Relaxed structures from a DFT study of Ti(OiPr)4 adsorbed on Ge(100)-(2×1), with one Cl on each dimer atom

They can include metastable forms and reference structures, such as a clean host or a free molecule. Learned potentials proposed many of the starting structures, and made any amorphous part.

A slab (C12Cl16Ge112H60O4Ti), relaxed in r2SCAN+rVV10 with the first 64 atoms held:
205
Lattice="15.9997 0 0 0 15.9997 0 0 0 35" pbc="T T F"
H 0.803 2 5
H 3.197 2 5
H 4.803 2 5
H 7.197 2 5
H 8.803 2 5
H 11.197 2 5
H 12.803 2 5
H 15.196 2 5
H 0.801 6 5.005
H 3.199 6 5.005
H 4.801 6 5.005
H 7.199 6 5.005
H 8.8 6 5.005
H 11.199 6 5.005
H 12.8 6 5.005
H 15.199 6 5.005
H 0.803 10 5
H 3.197 10 5
H 4.803 10 5
H 7.197 10 5
H 8.803 10 5
H 11.197 10 5
H 12.803 10 5
H 15.196 10 5
H 0.801 14 5.005
H 3.199 14 5.005
H 4.801 14 5.005
H 7.199 14 5.005
H 8.8 14 5.005
H 11.199 14 5.005
H 12.8 14 5.005
H 15.199 14 5.005
Ge 2 2 5.937
Ge 6 2 5.937
Ge 10 2 5.937
Ge 14 2 5.937
Ge 2 6 5.937
Ge 6 6 5.937
Ge 10 6 5.937
Ge 14 6 5.937
Ge 2 10 5.937
Ge 6 10 5.937
Ge 10 10 5.937
Ge 14 10 5.937
Ge 2 14 5.937
Ge 6 14 5.937
Ge 10 14 5.937
Ge 14 14 5.937
Ge 2 0 7.351
Ge 6 0 7.351
Ge 10 0 7.351
Ge 14 0 7.351
Ge 2 4 7.351
Ge 6 4 7.351
Ge 10 4 7.351
Ge 14 4 7.351
Ge 2 8 7.351
Ge 6 8 7.351
Ge 10 8 7.351
Ge 14 8 7.351
Ge 2 12 7.351
Ge 6 12 7.351
Ge 10 12 7.351
Ge 14 12 7.351
Ge 0 0.027 8.761
Ge 3.999 0.027 8.758
Ge 8.001 0.027 8.758
Ge 12.001 0.028 8.759
Ge 0 3.972 8.761
Ge 3.999 3.973 8.759
Ge 8 3.973 8.758
Ge 12.001 3.972 8.76
Ge 0 8.027 8.761
Ge 3.998 8.029 8.757
Ge 8.001 8.029 8.757
Ge 12.001 8.025 8.76
Ge 0 11.974 8.762
Ge 3.999 11.972 8.759
Ge 8 11.971 8.758
Ge 12.001 11.971 8.76
Ge -0.001 5.999 10.1
Ge 3.998 6.003 10.092
Ge 8.002 6.002 10.091
Ge 12 5.999 10.099
Ge 0.002 14.002 10.103
Ge 3.998 13.999 10.094
Ge 8.001 13.999 10.093
Ge 12.004 14 10.095
Ge 0.001 1.999 10.249
Ge 3.999 1.999 10.244
Ge 8 1.999 10.242
Ge 12.001 2 10.247
Ge 0 10 10.248
Ge 4 9.999 10.245
Ge 8.001 9.999 10.245
Ge 12.001 9.998 10.246
Ge 2 6 11.473
Ge 6 6.007 11.46
Ge 9.998 5.998 11.473
Ge 13.998 5.996 11.479
Ge 2.004 14.003 11.479
Ge 5.999 13.999 11.465
Ge 10.003 13.998 11.465
Ge 14.001 14.002 11.48
Ge 2.002 1.999 11.705
Ge 6 1.999 11.695
Ge 10 2 11.699
Ge 14 2 11.707
Ge 2.001 10 11.704
Ge 6 9.997 11.7
Ge 10.001 9.995 11.701
Ge 14 9.999 11.706
Ge 2.005 4.089 13.016
Ge 6.001 4.095 12.99
Ge 9.993 4.087 13.015
Ge 13.999 4.086 13.028
Ge 2.002 7.91 13.017
Ge 6.002 7.909 13.014
Ge 9.996 7.907 13.019
Ge 13.999 7.909 13.021
Ge 2.004 12.09 13.02
Ge 6 12.088 13.007
Ge 10.003 12.087 13.007
Ge 14 12.089 13.022
Ge 2.008 15.913 13.027
Ge 6.001 15.908 13.006
Ge 9.998 15.908 13.006
Ge 14 15.913 13.027
Ge 0.006 4.737 14.274
Ge 4.012 4.736 14.26
Ge 7.987 4.727 14.27
Ge 11.99 4.735 14.275
Ge 7.997 7.248 14.274
Ge 0.002 7.259 14.274
Ge 4.003 7.255 14.268
Ge 11.997 7.257 14.275
Ge 0.003 12.74 14.275
Ge 4.007 12.745 14.269
Ge 8.002 12.74 14.253
Ge 11.997 12.741 14.273
Ge 0.005 15.262 14.277
Ge 4.013 15.266 14.284
Ge 7.999 15.258 14.259
Ge 11.991 15.263 14.272
Cl 4.076 0.001 16.303
Cl 7.984 0.014 16.266
Cl 11.954 0.001 16.297
Cl 7.924 3.935 16.26
Cl 0.024 3.998 16.298
Cl 4.077 3.975 16.263
Cl 11.956 3.999 16.301
Cl 0.003 7.997 16.295
Cl 4.004 7.989 16.291
Cl 7.997 7.986 16.296
Cl 11.995 7.994 16.296
Cl 0.007 12.004 16.297
Cl 4.022 12.01 16.293
Cl 8.016 11.991 16.273
Cl 11.989 12.008 16.296
Cl 0.021 15.996 16.302
H 9.723 2.109 17.719
H 6.33 14.007 17.855
H 3.019 2.33 18.256
O 7.91 1.945 18.612
O 4.962 2.003 18.732
C 9.318 2.033 18.738
H 9.605 15.893 18.816
C 6.302 14.102 18.95
H 9.268 4.174 19.012
H 4.143 14.059 18.979
H 8.428 13.767 19.14
C 3.634 2.246 19.163
H 4.905 12.484 19.237
H 3.972 4.374 19.308
H 7.444 12.305 19.308
O 6.396 15.473 19.259
H 3.167 0.153 19.423
C 9.877 0.779 19.391
Ti 6.454 1.248 19.446
H 10.967 0.829 19.453
C 9.677 3.293 19.508
C 7.495 13.37 19.542
C 4.98 13.551 19.457
H 10.761 3.405 19.578
C 3.583 3.561 19.923
C 3.113 1.082 19.991
H 2.556 3.802 20.209
H 2.073 1.251 20.281
H 9.479 0.672 20.404
H 9.265 3.241 20.519
H 4.905 13.688 20.538
H 7.502 13.487 20.628
H 4.192 3.49 20.828
H 3.709 0.968 20.901
O 6.529 1.637 21.195
H 5.949 15.29 22.283
H 7.704 15.506 22.335
C 6.589 1.333 22.57
H 8.676 1.822 22.786
C 6.757 15.837 22.77
H 5.634 1.65 23.014
H 7.582 3.196 23.019
C 7.716 2.131 23.206
H 6.758 15.589 23.833
H 7.742 1.966 24.285

A slab (C12Cl16Ge112H60O4Ti), relaxed in r2SCAN+rVV10 with the first 64 atoms held:
205
Lattice="15.9997 0 0 0 15.9997 0 0 0 35" pbc="T T F"
H 0.803 2 5
H 3.197 2 5
H 4.803 2 5
H 7.197 2 5
H 8.803 2 5
H 11.197 2 5
H 12.803 2 5
H 15.196 2 5
H 0.801 6 5.005
H 3.199 6 5.005
H 4.801 6 5.005
H 7.199 6 5.005
H 8.8 6 5.005
H 11.199 6 5.005
H 12.8 6 5.005
H 15.199 6 5.005
H 0.803 10 5
H 3.197 10 5
H 4.803 10 5
H 7.197 10 5
H 8.803 10 5
H 11.197 10 5
H 12.803 10 5
H 15.196 10 5
H 0.801 14 5.005
H 3.199 14 5.005
H 4.801 14 5.005
H 7.199 14 5.005
H 8.8 14 5.005
H 11.199 14 5.005
H 12.8 14 5.005
H 15.199 14 5.005
Ge 2 2 5.937
Ge 6 2 5.937
Ge 10 2 5.937
Ge 14 2 5.937
Ge 2 6 5.937
Ge 6 6 5.937
Ge 10 6 5.937
Ge 14 6 5.937
Ge 2 10 5.937
Ge 6 10 5.937
Ge 10 10 5.937
Ge 14 10 5.937
Ge 2 14 5.937
Ge 6 14 5.937
Ge 10 14 5.937
Ge 14 14 5.937
Ge 2 0 7.351
Ge 6 0 7.351
Ge 10 0 7.351
Ge 14 0 7.351
Ge 2 4 7.351
Ge 6 4 7.351
Ge 10 4 7.351
Ge 14 4 7.351
Ge 2 8 7.351
Ge 6 8 7.351
Ge 10 8 7.351
Ge 14 8 7.351
Ge 2 12 7.351
Ge 6 12 7.351
Ge 10 12 7.351
Ge 14 12 7.351
Ge 0.001 0.028 8.758
Ge 4 0.026 8.76
Ge 8 0.027 8.76
Ge 11.999 0.029 8.758
Ge 0 3.972 8.758
Ge 4 3.972 8.76
Ge 8 3.974 8.761
Ge 12 3.973 8.759
Ge 0.001 8.027 8.758
Ge 4.001 8.028 8.759
Ge 8 8.028 8.76
Ge 11.999 8.027 8.758
Ge 0 11.973 8.759
Ge 4 11.972 8.76
Ge 8 11.972 8.76
Ge 12 11.973 8.759
Ge 0.001 5.999 10.094
Ge 4.003 6 10.095
Ge 8.001 6.002 10.099
Ge 12 6 10.095
Ge 0.002 14.001 10.093
Ge 3.999 13.999 10.099
Ge 7.999 14 10.097
Ge 11.998 14.002 10.093
Ge 0 2 10.245
Ge 4 1.998 10.246
Ge 8 2.001 10.246
Ge 12 2 10.245
Ge 0.001 9.999 10.243
Ge 4 10 10.247
Ge 8 9.999 10.247
Ge 12 9.999 10.244
Ge 2.002 6 11.467
Ge 6 6.002 11.476
Ge 10.002 6.004 11.474
Ge 14.001 6 11.469
Ge 1.998 13.998 11.474
Ge 6 13.998 11.475
Ge 10 14.001 11.472
Ge 14 14.005 11.463
Ge 2 1.996 11.702
Ge 6 2 11.704
Ge 10 2 11.702
Ge 14 1.998 11.702
Ge 1.999 10 11.701
Ge 6 10 11.704
Ge 10.001 9.999 11.703
Ge 14 9.997 11.698
Ge 2.001 4.089 13.008
Ge 5.999 4.09 13.019
Ge 10 4.091 13.013
Ge 13.998 4.089 13.01
Ge 1.995 7.908 13.011
Ge 5.999 7.913 13.021
Ge 10.005 7.913 13.022
Ge 14.002 7.908 13.013
Ge 1.993 12.088 13.017
Ge 6 12.088 13.02
Ge 10.003 12.089 13.013
Ge 14.002 12.093 12.994
Ge 1.995 15.908 13.019
Ge 6 15.91 13.017
Ge 10.001 15.91 13.016
Ge 14.002 15.909 13.016
Ge 0.001 4.737 14.259
Ge 3.996 4.742 14.271
Ge 8.001 4.74 14.271
Ge 12 4.742 14.268
Ge 0 7.259 14.275
Ge 3.993 7.264 14.269
Ge 8.003 7.262 14.273
Ge 12.007 7.264 14.279
Ge 3.995 12.739 14.268
Ge 8.004 12.738 14.271
Ge 12.009 12.735 14.259
Ge 15.988 12.725 14.273
Ge 15.997 15.247 14.276
Ge 3.998 15.26 14.27
Ge 8.001 15.26 14.271
Ge 12.002 15.255 14.268
Cl 0.014 3.957 16.267
Cl 3.987 4.014 16.296
Cl 8.001 4.003 16.293
Cl 11.989 3.986 16.283
Cl 0.012 8.022 16.285
Cl 3.973 8.001 16.294
Cl 8.015 7.997 16.297
Cl 12.07 8.01 16.293
Cl 15.933 11.93 16.262
Cl 3.981 12.013 16.297
Cl 8.016 11.998 16.293
Cl 12.049 11.982 16.269
Cl 3.998 15.993 16.293
Cl 8.001 15.997 16.293
Cl 12.002 15.983 16.293
Cl 15.998 15.98 16.3
H 1.947 10.203 17.645
H 14.174 5.964 17.82
H 11.311 10.143 18.264
H 0.618 5.897 18.618
O 0.192 10.048 18.644
C 1.601 10.172 18.688
C 13.867 5.687 18.831
O 13.251 9.88 18.788
H 13.803 4.598 18.884
H 1.933 8.045 18.864
H 1.519 12.324 18.858
H 12.876 6.104 19.015
C 11.909 10.107 19.186
H 12.19 12.246 19.27
C 2.224 8.966 19.37
H 3.314 9.039 19.362
C 1.971 11.476 19.374
H 3.055 11.614 19.385
H 11.502 8.01 19.506
C 0.264 5.643 19.619
Ti 14.798 9.389 19.605
H 0.25 4.555 19.714
C 14.873 6.214 19.839
O 14.926 7.618 19.767
C 11.803 11.444 19.9
C 11.406 8.955 20.042
H 10.763 11.668 20.148
H 10.356 9.098 20.307
H 0.966 6.047 20.35
H 1.891 8.908 20.411
H 1.61 11.467 20.406
H 12.388 11.419 20.823
H 14.536 5.955 20.854
H 11.988 8.893 20.967
O 14.815 10.06 21.273
H 15.763 7.888 22.542
H 13.996 7.909 22.612
C 14.916 9.865 22.666
H 1.057 10.086 22.747
H 0.165 11.609 22.898
C 14.901 8.382 22.997
H 14.036 10.342 23.12
C 0.17 10.556 23.178
H 14.941 8.23 24.078
H 0.234 10.483 24.265

A slab (C12Cl16Ge112H60O4Ti), relaxed in r2SCAN+rVV10 with the first 64 atoms held:
205
Lattice="15.9997 0 0 0 15.9997 0 0 0 35" pbc="T T F"
H 0.803 2 5
H 3.197 2 5
H 4.803 2 5
H 7.197 2 5
H 8.803 2 5
H 11.197 2 5
H 12.803 2 5
H 15.196 2 5
H 0.801 6 5.005
H 3.199 6 5.005
H 4.801 6 5.005
H 7.199 6 5.005
H 8.8 6 5.005
H 11.199 6 5.005
H 12.8 6 5.005
H 15.199 6 5.005
H 0.803 10 5
H 3.197 10 5
H 4.803 10 5
H 7.197 10 5
H 8.803 10 5
H 11.197 10 5
H 12.803 10 5
H 15.196 10 5
H 0.801 14 5.005
H 3.199 14 5.005
H 4.801 14 5.005
H 7.199 14 5.005
H 8.8 14 5.005
H 11.199 14 5.005
H 12.8 14 5.005
H 15.199 14 5.005
Ge 2 2 5.937
Ge 6 2 5.937
Ge 10 2 5.937
Ge 14 2 5.937
Ge 2 6 5.937
Ge 6 6 5.937
Ge 10 6 5.937
Ge 14 6 5.937
Ge 2 10 5.937
Ge 6 10 5.937
Ge 10 10 5.937
Ge 14 10 5.937
Ge 2 14 5.937
Ge 6 14 5.937
Ge 10 14 5.937
Ge 14 14 5.937
Ge 2 0 7.351
Ge 6 0 7.351
Ge 10 0 7.351
Ge 14 0 7.351
Ge 2 4 7.351
Ge 6 4 7.351
Ge 10 4 7.351
Ge 14 4 7.351
Ge 2 8 7.351
Ge 6 8 7.351
Ge 10 8 7.351
Ge 14 8 7.351
Ge 2 12 7.351
Ge 6 12 7.351
Ge 10 12 7.351
Ge 14 12 7.351
Ge -0.001 0.028 8.76
Ge 3.999 0.029 8.758
Ge 8.001 0.029 8.758
Ge 12 0.027 8.761
Ge -0.001 3.974 8.761
Ge 3.999 3.971 8.758
Ge 8.001 3.971 8.758
Ge 12 3.972 8.761
Ge 0 8.027 8.76
Ge 3.999 8.026 8.758
Ge 8.001 8.026 8.758
Ge 12 8.027 8.76
Ge -0.001 11.972 8.76
Ge 3.999 11.973 8.758
Ge 8.001 11.972 8.758
Ge 12 11.973 8.761
Ge 0 6.001 10.099
Ge 3.998 5.998 10.093
Ge 8.001 5.997 10.093
Ge 12.001 6 10.098
Ge 3.997 14.001 10.092
Ge 8.002 14.001 10.092
Ge 11.998 13.999 10.1
Ge 15.996 14 10.097
Ge -0.001 2.001 10.248
Ge 3.999 2 10.246
Ge 8 2 10.247
Ge 11.999 1.999 10.249
Ge -0.001 9.999 10.246
Ge 3.998 9.999 10.241
Ge 8 9.999 10.242
Ge 12 9.999 10.247
Ge 2.002 6.001 11.473
Ge 6 5.994 11.463
Ge 9.999 5.999 11.473
Ge 14 6.002 11.477
Ge 1.998 14.001 11.468
Ge 6 14.002 11.461
Ge 9.997 13.999 11.475
Ge 13.998 13.998 11.478
Ge 2 2.003 11.704
Ge 6 2.001 11.703
Ge 9.998 1.998 11.707
Ge 13.999 2 11.706
Ge 1.999 9.998 11.699
Ge 5.999 9.997 11.691
Ge 9.998 9.998 11.701
Ge 13.999 9.999 11.705
Ge 2.004 4.092 13.019
Ge 5.996 4.09 13.015
Ge 9.998 4.089 13.017
Ge 14 4.09 13.02
Ge 2.007 7.911 13.015
Ge 5.996 7.906 12.996
Ge 9.996 7.91 13.016
Ge 13.999 7.912 13.023
Ge 2.001 12.089 13.008
Ge 5.993 12.089 12.994
Ge 9.994 12.086 13.016
Ge 13.997 12.086 13.023
Ge 1.998 15.911 13.012
Ge 5.999 15.908 13.01
Ge 9.994 15.907 13.024
Ge 13.998 15.909 13.022
Ge 0.002 4.742 14.272
Ge 7.997 4.742 14.267
Ge 11.998 4.741 14.274
Ge 4.002 4.752 14.276
Ge 0.006 7.263 14.27
Ge 4.009 7.274 14.275
Ge 7.989 7.262 14.262
Ge 11.995 7.263 14.274
Ge 0.005 12.736 14.268
Ge 4.002 12.736 14.26
Ge 7.985 12.724 14.263
Ge 11.992 12.734 14.275
Ge 7.991 15.245 14.274
Ge 0.002 15.258 14.272
Ge 3.999 15.253 14.258
Ge 11.996 15.256 14.276
Cl 0.003 4.007 16.295
Cl 4.002 4.008 16.296
Cl 7.997 4.005 16.29
Cl 11.997 4.003 16.295
Cl 0.032 7.998 16.295
Cl 7.946 8.004 16.277
Cl 11.977 8.006 16.295
Cl 4.065 8.071 16.263
Cl 7.941 11.949 16.269
Cl 0.033 11.998 16.292
Cl 4.036 11.99 16.269
Cl 11.974 11.994 16.297
Cl 0.009 15.989 16.296
Cl 4.008 15.984 16.283
Cl 7.974 15.968 16.305
Cl 11.992 15.991 16.299
H 2.166 9.98 17.595
H 5.998 13.781 17.836
H 9.206 9.962 17.999
C 2.506 9.992 18.641
O 3.923 9.995 18.608
H 2.409 7.843 18.828
H 2.359 12.145 18.816
C 5.971 13.713 18.933
C 9.232 9.883 19.085
H 7.948 12.862 19.07
H 4.122 14.804 19.12
H 7.9 8.205 19.195
O 6.836 9.931 19.157
H 7.914 14.629 19.179
H 5.572 15.821 19.157
H 0.932 8.682 19.335
C 2.024 8.729 19.334
H 0.883 11.275 19.273
C 1.974 11.251 19.31
O 5.333 12.498 19.266
H 10.113 9.301 19.366
H 9.334 10.886 19.506
C 7.393 13.713 19.466
C 5.149 14.867 19.479
C 7.971 9.219 19.613
Ti 5.275 10.733 19.585
H 2.375 8.718 20.369
H 2.279 11.274 20.361
H 7.381 13.646 20.557
H 5.141 14.841 20.571
C 7.973 9.125 21.129
O 4.889 10.488 21.319
H 8.823 8.532 21.473
H 7.053 8.666 21.492
H 8.05 10.125 21.564
H 3.814 12.875 21.773
H 5.418 12.837 22.514
H 3.356 10.587 22.644
C 4.392 10.946 22.558
C 4.395 12.464 22.6
H 3.971 12.823 23.54
H 5.21 9.247 23.607
H 6.251 10.679 23.611
C 5.217 10.335 23.678
H 4.816 10.624 24.651

A slab (C12Cl16Ge112H60O4Ti), relaxed in r2SCAN+rVV10 with the first 64 atoms held:
205
Lattice="15.9997 0 0 0 15.9997 0 0 0 35" pbc="T T F"
H 0.803 2 5
H 3.197 2 5
H 4.803 2 5
H 7.197 2 5
H 8.803 2 5
H 11.197 2 5
H 12.803 2 5
H 15.196 2 5
H 0.801 6 5.005
H 3.199 6 5.005
H 4.801 6 5.005
H 7.199 6 5.005
H 8.8 6 5.005
H 11.199 6 5.005
H 12.8 6 5.005
H 15.199 6 5.005
H 0.803 10 5
H 3.197 10 5
H 4.803 10 5
H 7.197 10 5
H 8.803 10 5
H 11.197 10 5
H 12.803 10 5
H 15.196 10 5
H 0.801 14 5.005
H 3.199 14 5.005
H 4.801 14 5.005
H 7.199 14 5.005
H 8.8 14 5.005
H 11.199 14 5.005
H 12.8 14 5.005
H 15.199 14 5.005
Ge 2 2 5.937
Ge 6 2 5.937
Ge 10 2 5.937
Ge 14 2 5.937
Ge 2 6 5.937
Ge 6 6 5.937
Ge 10 6 5.937
Ge 14 6 5.937
Ge 2 10 5.937
Ge 6 10 5.937
Ge 10 10 5.937
Ge 14 10 5.937
Ge 2 14 5.937
Ge 6 14 5.937
Ge 10 14 5.937
Ge 14 14 5.937
Ge 2 0 7.351
Ge 6 0 7.351
Ge 10 0 7.351
Ge 14 0 7.351
Ge 2 4 7.351
Ge 6 4 7.351
Ge 10 4 7.351
Ge 14 4 7.351
Ge 2 8 7.351
Ge 6 8 7.351
Ge 10 8 7.351
Ge 14 8 7.351
Ge 2 12 7.351
Ge 6 12 7.351
Ge 10 12 7.351
Ge 14 12 7.351
Ge 12.004 11.971 8.747
Ge 0 0.029 8.755
Ge 4.006 0.037 8.771
Ge 7.996 0.032 8.77
Ge 11.998 0.032 8.76
Ge -0.001 3.975 8.756
Ge 4.002 3.966 8.765
Ge 7.996 3.965 8.765
Ge 12.001 3.971 8.755
Ge 4.003 8.016 8.763
Ge 7.997 8.018 8.762
Ge 12.001 8.023 8.754
Ge 15.998 8.029 8.752
Ge 4.002 11.984 8.76
Ge 7.997 11.983 8.762
Ge 15.998 11.969 8.75
Ge 4.009 5.985 10.108
Ge 7.984 5.987 10.105
Ge 11.996 5.996 10.09
Ge 15.993 6.005 10.087
Ge 4.016 14.01 10.111
Ge 7.987 14.008 10.115
Ge 12.004 13.994 10.08
Ge 15.998 13.995 10.079
Ge 0.005 2.002 10.24
Ge 11.991 2.007 10.249
Ge 3.993 10.003 10.226
Ge 8.001 10.002 10.23
Ge 12.012 10.001 10.224
Ge 15.993 9.999 10.235
Ge 4.032 2.006 10.281
Ge 7.98 2.001 10.274
Ge 5.998 5.943 11.511
Ge 1.99 6.005 11.458
Ge 9.996 5.98 11.46
Ge 13.995 6.006 11.464
Ge 1.993 13.995 11.451
Ge 6 14.046 11.529
Ge 10.012 13.989 11.458
Ge 14.002 13.992 11.455
Ge 2.005 2.007 11.696
Ge 9.989 2.018 11.713
Ge 14.001 2.003 11.689
Ge 1.991 10 11.68
Ge 5.992 10.002 11.667
Ge 10.018 9.999 11.663
Ge 13.999 9.997 11.697
Ge 6.014 2.027 11.805
Ge 1.997 4.101 13.002
Ge 9.968 4.106 13.046
Ge 14.003 4.092 12.997
Ge 1.989 7.921 12.996
Ge 5.992 7.914 12.951
Ge 10.012 7.916 12.956
Ge 13.995 7.912 13.019
Ge 1.987 12.083 12.993
Ge 5.993 12.072 12.995
Ge 10.02 12.066 12.994
Ge 14.002 12.088 13.007
Ge 1.991 15.905 12.986
Ge 10.019 15.905 12.988
Ge 14.004 15.906 12.986
Ge 6.044 4.104 13.186
Ge 6.01 15.94 13.157
Ge 12.002 4.731 14.248
Ge 4.001 7.302 14.235
Ge 8.001 7.382 14.212
Ge 3.989 12.708 14.246
Ge 8.008 12.686 14.227
Ge 15.995 4.738 14.262
Ge 3.959 4.789 14.289
Ge 0 7.26 14.265
Ge 11.983 7.251 14.253
Ge 0 12.745 14.261
Ge 12.003 12.738 14.262
Ge 3.947 15.224 14.282
Ge 8.069 15.185 14.263
Ge 12.016 15.258 14.251
Ge 15.995 15.265 14.253
Ge 8.068 4.842 14.437
Cl 6.259 1.956 15.676
Cl 7.946 8.66 15.969
O 8.419 4.379 16.107
Cl 3.992 8.081 16.248
Cl 12.116 0.005 16.27
Cl 15.93 0.019 16.27
Cl 12.068 3.977 16.269
Cl 15.933 3.99 16.281
Cl 3.643 4.226 16.343
Cl 11.913 7.963 16.29
Cl 15.995 7.998 16.289
Cl 3.96 11.947 16.267
Cl 0.004 12.012 16.287
Cl 11.996 12.004 16.287
Cl 7.994 12.061 16.292
Cl 8.515 15.588 16.35
Cl 3.586 15.817 16.33
H 6.283 5.996 16.491
H 8.754 6.305 16.803
C 8.262 5.387 17.142
C 6.792 5.642 17.394
H 5.825 13.829 17.549
H 6.301 4.724 17.721
Ti 6.336 1.336 17.94
H 10.391 1.727 17.971
H 10.028 4.694 18.151
H 6.657 6.412 18.156
C 8.98 4.889 18.374
O 6.009 15.667 18.379
C 5.877 14.262 18.555
O 7.906 1.735 18.695
O 5.129 2.405 18.678
H 3.115 2.667 18.65
H 8.516 3.974 18.738
H 8.007 13.922 18.703
H 3.728 14.35 18.777
C 10.278 1.648 19.053
H 8.92 15.993 19.07
H 8.926 5.653 19.153
H 4.221 4.8 19.268
C 7.101 13.725 19.274
C 4.595 13.956 19.305
C 8.932 1.039 19.401
H 11.081 1.018 19.442
C 3.929 2.665 19.388
H 7.008 12.644 19.4
H 4.474 12.875 19.396
H 10.377 2.644 19.486
H 3.612 0.596 19.903
C 4.036 4.038 20.026
H 7.19 14.183 20.262
H 4.632 14.386 20.308
C 3.68 1.563 20.4
H 3.11 4.286 20.547
H 4.858 4.053 20.745
C 8.627 1.095 20.887
H 2.747 1.745 20.936
H 7.654 0.647 21.096
H 4.497 1.527 21.124
H 8.613 2.133 21.226
H 9.388 0.554 21.453

The free adsorbate (C12H28O4Ti), relaxed in r2SCAN+rVV10:
45
C12H28O4Ti
Ti -0.127 0.432 -0.736
C 0.073 -0.83 2.586
C 0.085 0.671 2.357
C 1.331 1.329 2.925
O -0.004 0.962 0.979
H -0.822 -1.282 2.157
H 0.943 -1.289 2.11
H 0.101 -1.054 3.655
H -0.801 1.114 2.836
H 2.223 0.894 2.469
H 1.324 2.4 2.72
H 1.387 1.181 4.005
C 0.684 -3.584 -0.296
C -0.052 -2.672 -1.263
C -1.492 -3.104 -1.482
O -0.025 -1.358 -0.763
H 1.705 -3.232 -0.143
H 0.174 -3.594 0.669
H 0.721 -4.604 -0.681
H 0.474 -2.675 -2.229
H -1.998 -2.414 -2.158
H -1.535 -4.107 -1.911
H -2.027 -3.111 -0.529
C 3.261 0.037 -1.059
C 2.62 1.291 -1.635
C 2.943 2.528 -0.812
O 1.219 1.133 -1.724
H 4.349 0.126 -1.049
H 2.919 -0.121 -0.032
H 2.988 -0.838 -1.65
H 2.985 1.437 -2.66
H 2.574 2.401 0.208
H 2.465 3.407 -1.245
H 4.021 2.699 -0.776
C -2.984 2.711 -0.364
C -2.994 1.333 -1.007
C -3.52 0.265 -0.06
O -1.691 1.005 -1.445
H -3.992 3.009 -0.068
H -2.591 3.452 -1.061
H -2.347 2.699 0.523
H -3.629 1.359 -1.903
H -4.55 0.477 0.233
H -3.488 -0.717 -0.535
H -2.904 0.234 0.844
